We ran r2SCAN+rVV10 on Fm-3m TiN(100) on Pnma PtGe(001) and found that its work of separation is 1.30 J/m², its shortest distance across is 2.00 Å and its contact potential is -1.87 eV.
When a BaPd(010) (Cmcm)/Mo5Si3(110) (I4/mcm) junction is calculated with r2SCAN+rVV10, the work of separation is 1.90 J/m², the shortest distance across is 2.42 Å and the contact potential is -2.75 eV.
We ran r2SCAN+rVV10 on a Ge4As2Te7(0001) (R-3m)/MgB9N(10-11) (R-3m) junction and found that its work of separation is 1.23 J/m², its shortest distance across is 2.30 Å and its interface dipole is -0.349 eV.
When a NaF(100) (Fm-3m)/Li2Te(111) (Fm-3m) junction is calculated with r2SCAN+rVV10, the work of separation is 0.399 J/m², the shortest distance across is 1.87 Å and the interface dipole is -0.591 eV.
When an Y2O3(110) (Ia-3)/Lu2O3(110) (Ia-3) junction is calculated with r2SCAN+rVV10, the work of separation is 3.35 J/m², the shortest distance across is 2.19 Å and the interface dipole is -0.676 eV.
We ran r2SCAN+rVV10 on a Zn2SiO4(11-20) (R-3)/TeO3(11-20) (R-3c) junction and found that its work of separation is 1.60 J/m², its shortest distance across is 1.68 Å and its interface dipole is -0.663 eV.
We ran r2SCAN+rVV10 on P63mc GaN(11-20) on P4/nmm BiOF(001) and found that its work of separation is 1.53 J/m², its shortest distance across is 1.98 Å and its interface dipole is 0.860 eV.
We ran r2SCAN+rVV10 on a Ti2GaC(0001) (P6_3/mmc)/AlN(10-10) (P6_3mc) junction, lattice match 4 (remark: this method failed a lab check: work of separation) and found that its work of separation is 3.03 J/m².
We ran r2SCAN+rVV10 on I-4 BAsO4(100) on P4/nbm BaAl2Te4(100) and found that its work of separation is 0.194 J/m², its shortest distance across is 3.01 Å and its interface dipole is -0.183 eV.
When a TiH2(101) (I4/mmm)/MgS(100) (Fm-3m) junction is calculated with r2SCAN+rVV10 (remark: this method failed a lab check: work of separation), the work of separation is 0.515 J/m².
We ran r2SCAN+rVV10 on a BN(110) (F-43m)/BaTe(100) (Fm-3m) junction and found that its work of separation is 0.389 J/m², its shortest distance across is 2.69 Å and its interface dipole is 0.660 eV.
We ran r2SCAN+rVV10 on a GaP(111)B (F-43m)/Ho2O2Se(0001) (P-3m1) junction, lattice match 2 and found that its work of separation is 1.07 J/m², its shortest distance across is 1.83 Å and its interface dipole is 0.295 eV.
We ran r2SCAN+rVV10 on P63mc CdS(10-10) on P-6m2 InSe(0001) and found that its work of separation is 0.319 J/m², its shortest distance across is 3.07 Å and its interface dipole is 0.648 eV.
When Fm-3m KF(100) on Fm-3m RbF(100) is calculated with r2SCAN+rVV10, the work of separation is 0.200 J/m², the shortest distance across is 2.85 Å and the interface dipole is -0.0604 eV.
We ran r2SCAN+rVV10 on Pm-3m TiIr3(110) on Pnma CaZrO3(010), fit 2 (remark: this method failed a lab check: work of separation) and found that its work of separation is 2.13 J/m².
When a ZnTe(110) (F-43m)/GeTe(110) (Fm-3m) junction is calculated with r2SCAN+rVV10, the work of separation is 0.635 J/m², the shortest distance across is 2.72 Å and the interface dipole is 0.144 eV.